Simulation summary

r2SCAN gives hexagonal MoSiC2 (P63mc, hexagonal) a density of states within about 0.2 eV of the Fermi level of 0.309 states/eV per atom.